First-principles data

Ti2SnN [R-3m] was studied in r²SCAN, where its V/N equals 14.7 Å3/atom.
Within PBEsol, Au6LiAg [No. 65] (+0.75% [010] uniaxial strain) (remark: without LO-TO splitting) is found to have a highest Γ-point phonon frequency of 290 cm^-1.
CoFeO3 [R3c] (on the lattice of TiFeO3) was studied in SevenNet-0 (machine-learned potential) (remark: without LO-TO splitting), where its highest Γ-point phonon frequency equals 416 cm^-1.
Within PET-MAD-S 1.6 (machine-learned potential), Zr2IrPtCu2Al2 [No. 115] is found to have an enthalpy of formation of -0.74 eV/atom.
Within r2SCAN+D3(BJ), 2H-NbS2 [P63/mmc] is found to have a lowest zone-center optical phonon frequency (negative if imaginary) of 34.03 cm^-1.
ordered ZnSe0.25Te0.75 [No. 38] was studied in PBEsol, where its lowest zone-center optical phonon frequency (negative if imaginary) equals 41.92 cm^-1.
Within EV93, Y2Sc2AlN5 [No. 160] (-1% [1-100] uniaxial strain) is found to have a computed energy band gap of 0.35 eV.
Within PBEsol, TaAl [No. 194] is found to have a V/N of 16.8 Å3/atom.